With r2SCAN, we obtain for Nb2Mn3Al [P4/mmm] (on the lattice of V2Mn3Al) an electronic DOS in a window of about ±0.2 eV centered on the Fermi energy of 0.752 states/eV per atom, a spin polarization near the Fermi level of -12.87 % and a largest local magnetic moment (spin contribution) of 2.665 μ_B.
With r2SCAN, we obtain for Mn6O [P-31m, no. 162] (-2.25% uniaxial deformation along [11-20], cell otherwise fixed) an electronic DOS in a window of about ±0.2 eV centered on the Fermi energy of 1.020 states/eV per atom, an E_strain of 7.320 meV per atom and a longitudinal stress in uniaxial tension (+) or compression (−) of -10.40 GPa.
Calculations on Al5NiWTi [P2, no. 3] (uniaxially strained by -1.5% along [010]) with rSCAN yield an electronic DOS in a window of about ±0.2 eV centered on the Fermi energy of 0.552 states/eV per atom.
With r2SCAN, we obtain for YSi2 [I41/amd, no. 141] (lattice parameters set to USi2 values) an electronic DOS in a window of about ±0.2 eV centered on the Fermi energy of 0.395 states/eV per atom.
With LDA, we obtain for PuNTe [P4/nmm, no. 129] ((001) in-plane biaxial strain of +3%, no out-of-plane cell relaxation) an electronic DOS in a window of about ±0.2 eV centered on the Fermi energy of 2.027 states/eV per atom, a spin polarization near the Fermi level of 74.27 % and a largest local magnetic moment (spin contribution) of 3.438 μ_B.
With PBEsol, we obtain for C3Si7 [Cm] (+2.4% biaxial strain in the (001) plane, other dimensions held) an electronic DOS in a window of about ±0.2 eV centered on the Fermi energy of 0.117 states/eV per atom, an E_strain of 14.69 meV per atom and an average of the two in-plane principal stresses (tension taken as positive) of 7.084 GPa.
With vdW-DF3-opt2, we obtain for Pt5Mg2P2 [P4/mmm, no. 123] an electronic DOS in a window of about ±0.2 eV centered on the Fermi energy of 0.218 states/eV per atom.
Calculations on SnCuSb2 [I-42d, no. 122] with r2SCAN yield an electronic DOS in a window of about ±0.2 eV centered on the Fermi energy of 0.510 states/eV per atom.
Calculations on Ir7Cr [Fm-3m, no. 225] with r2SCAN yield an electronic DOS in a window of about ±0.2 eV centered on the Fermi energy of 0.771 states/eV per atom, a spin polarization near the Fermi level of 19.54 % and a largest local magnetic moment (spin contribution) of 2.719 μ_B.
Calculations on PdAgGa2 [P4/mmm] (on the lattice of PdCuGa2) with r2SCAN yield an electronic DOS in a window of about ±0.2 eV centered on the Fermi energy of 0.241 states/eV per atom and a Fermi velocity averaged over the Fermi surface of 10.35 10⁵ m/s.
With r²SCAN+SOC, we obtain for Pd4Ag2AlZn [P4/mmm] an electronic DOS in a window of about ±0.2 eV centered on the Fermi energy of 0.252 states/eV per atom.
With LDA, we obtain for Au2Ag5 [I4/mmm, no. 139] (+1% isotropic strain within the (100) plane) (remark: doubtful: the k-mesh, or the interpolation on it, may be too coarse) an electronic DOS in a window of about ±0.2 eV centered on the Fermi energy of 0.236 states/eV per atom.
Calculations on Ge3SSe5 [P31m, no. 157] (lattice parameters set to Pt3SSe5 values) with r²SCAN+D3(BJ) yield an electronic DOS in a window of about ±0.2 eV centered on the Fermi energy of 0.217 states/eV per atom, a modulus of rigidity (Hill average) of 18.72 GPa, a Young's modulus E in the Hill approximation of 50.83 GPa, a single-crystal elastic constant C11 of 117.4 GPa, a single-crystal elastic constant C12 of 48.41 GPa and a single-crystal elastic constant C13 of 54.79 GPa.
With TM, we obtain for Zn2Ge3 [C2/m, no. 12] an electronic DOS in a window of about ±0.2 eV centered on the Fermi energy of 0.366 states/eV per atom.
Calculations on SnNi6Cr [P4/mmm, no. 123] with r2SCAN yield an electronic DOS in a window of about ±0.2 eV centered on the Fermi energy of 0.993 states/eV per atom, a spin polarization near the Fermi level of 48.53 % and a largest local magnetic moment (spin contribution) of 2.599 μ_B.
With PBEsol, we obtain for Ni2Pd5Fe2Si [P4/mmm, no. 123] (remark: doubtful) an electronic DOS in a window of about ±0.2 eV centered on the Fermi energy of 1.085 states/eV per atom, a spin polarization near the Fermi level of -68.66 % and a largest local magnetic moment (spin contribution) of 2.983 μ_B.
Calculations on PuGe2 [P6/mmm] with HSE06 (remark: not the ground state; doubtful: the cell isn't fully relaxed) yield an electronic DOS in a window of about ±0.2 eV centered on the Fermi energy of 0.507 states/eV per atom, a spin polarization near the Fermi level of 8.91 % and a largest local magnetic moment (spin contribution) of 4.929 μ_B.
With LDA, we obtain for In6Sr2Si [P-3m1, no. 164] an electronic DOS in a window of about ±0.2 eV centered on the Fermi energy of 0.418 states/eV per atom.
Calculations on Sn3Cu7 [C2/m, no. 12] (uniaxially strained by +1.5% along [001]) with LDA yield an electronic DOS in a window of about ±0.2 eV centered on the Fermi energy of 0.303 states/eV per atom.
With PBEsol, we obtain for NiAgBa2Sb2 [P-6m2, no. 187] an electronic DOS in a window of about ±0.2 eV centered on the Fermi energy of 0.627 states/eV per atom, a spin polarization near the Fermi level of -21.24 %, a modulus of rigidity (Hill average) of 24.65 GPa, a Young's modulus E in the Hill approximation of 63.76 GPa, a single-crystal elastic constant C11 of 96.09 GPa and a single-crystal elastic constant C12 of 51.62 GPa.
With LDA, we obtain for MnTeS2 [R-3m, no. 166] (-1% isotropic strain within the (0001) plane) an electronic DOS in a window of about ±0.2 eV centered on the Fermi energy of 0.633 states/eV per atom, a Fermi velocity averaged over the Fermi surface of 4.098 10⁵ m/s, a spin polarization near the Fermi level of -50.71 %, a largest local magnetic moment (spin contribution) of 1.835 μ_B, an E_MCA/V (easy axis positive) of -1.440 MJ/m³ and an atomic orbital magnetic moment (most magnetic element) of 0.021 μ_B.
With AM05, we obtain for BaAgGa3 [I4mm] (+2.25% shear strain between [001] and [100]) an electronic DOS in a window of about ±0.2 eV centered on the Fermi energy of 0.416 states/eV per atom.
With r²SCAN+SOC, we obtain for Zr3Ta3In2 [I4mm] an electronic DOS in a window of about ±0.2 eV centered on the Fermi energy of 0.753 states/eV per atom.
With r2SCAN, we obtain for Co2Pt2Ni [Imm2] (-1.5% biaxial strain in the (001) plane) an electronic DOS in a window of about ±0.2 eV centered on the Fermi energy of 0.897 states/eV per atom, a spin polarization near the Fermi level of -67.65 % and a largest local magnetic moment (spin contribution) of 2.020 μ_B.